Computed values

| crystal | space group | case | theory | remark | result |
|---|---|---|---|---|---|
| 4H-silicon carbide | - | gold-for-silicon substitution (Au_Si), 4H polytype, charge +1, spin 1, on the hexagonal site of Si, about Cs symmetry, nucleus: C with 3 Si at 1.87 to 1.90 Å and 1 Au at 2.09 Å, 3.45 Å from the atom with the most spin, mean of 2 alike | DFT-HSE06 | the ground state is unsure | isotropic HFCC for ¹³C 5.18 MHz; ¹³C anisotropic hyperfine parameter b (A∥ = a + 2b) 7.03 MHz; N↑ − N↓ in the atom's Voronoi cell 0.159 electrons; l = 0 projected spin population in the atom's PAW sphere 0.004 electrons; p contribution to the site's PAW-sphere spin magnetisation 0.083 electrons |
| bare, distorted (100) surface of cubic TaN | - | surface Ta atom (bonded to 5 N, and to O of the adsorbate; 0.6 Å below the adsorbate-free surface's top heavy atom) beside intact adsorbed SiMe3(OMe), θ = 0.65 nm⁻² | r²SCAN ΔSCF on r²SCAN+rVV10 geometries | its lab check passed, but had no case like this; the thin slab distorts; the surface is metastable, as it has a lower form; the slab is probably too thin, so it may be 0.4 eV off; its calibration, in a metal, may not carry over; at best metastable, as a reacted form is lower | Ta 4f7/2 binding energy (referenced to the Fermi level, calibrated to one measured line) 24.05 eV |
| GaP | P63mc | wurtzite structure, in tension along [0001], other stresses relaxed | DFT-r2SCAN | - | lateral strain ε_lat normal to the plane containing the load axis and [2-1-10] at 15% longitudinal tensile strain -1.1 %; lateral strain ε_lat normal to the plane containing the load axis and [2-1-10] at 16.2% longitudinal tensile strain -1.1 %; lateral strain ε_lat normal to the plane containing the load axis and [2-1-10] at 17.5% longitudinal tensile strain -1.1 % |
| interstitial H near the interface of amorphous HfO2 on amorphous In2O3 | - | 4.9 Å into the amorphous In2O3 from interface 1, bonded to 1 O at charge +1, bonded to 1 In at charge -1 | TASK | one site in one model; shallow levels aren't counted | only stable charge state within the gap of amorphous In2O3 1 e |
| amorphous Al2O3 film on amorphous InGaZnO4 | - | Al atom (bonded to 5 O at 1.80 to 2.00 Å; bonded to the added O; 3.5 Å into the amorphous Al2O3 from the interface) at interstitial O (charge -2; 1.8 Å into the amorphous Al2O3 from the interface) in a stack | HSE06 ΔSCF | atoms' shifts narrowly missed their lab check; one small model of the interface; includes a wider rearrangement of the stack; atoms move off their sites; the frozen core made Al's shifts 12% off in test molecules | Al 2p XPS peak shift toward higher binding energy from the average position inside the amorphous Al2O3 before the defect is introduced -0.64 eV |
| Al(CH3CH(CH2)CH3)2F* decomposition to Al(CH3CH(CH2)CH3)F* and CH3CH(CH2)CH3* on the Al-terminated (10-11) surface of Ni2Al3 | - | - | RPBE//rev-vdW-DF2 | - | activation energy (E_a) relative to the adsorbed reactant state 0.46 eV; transition-state energy relative to the gas-phase reactant -0.38 eV |
| O vacancy containing two H atoms in an a-InGaZnO4 model cooled at 270 K/ps | - | site-averaged value | r²SCAN + transition-state theory | a learned potential made the glass; not checked against measurements; in r2SCAN it would probably ionise first at some sites | common logarithm of the jump frequency in s⁻¹ for the lowest-barrier H migration step among metal cations, charge state 0, at 100 °C 0.8 |
| the product complex of the gas-phase ligand exchange Ti(CH3)Cl3 + Zn(C2H5)2 → Ti(C2H5)(CH3)Cl2 + Zn(C2H5)Cl | - | singlet | ωB97M-V//ωB97X-D3(BJ) | not checked against measurements | enthalpy change from the free reactants at 298 K -50.7 kJ/mol |